formula & space group & theory & remark & energy of mixing from VMoS4 and TiMoS4 in the C2/m structure [meV/atom] \\
\hline
TiVMo2S8 & P-1 & rVV10 & doubtful: the cell and its end members may not have kept one structure & 5.555 \\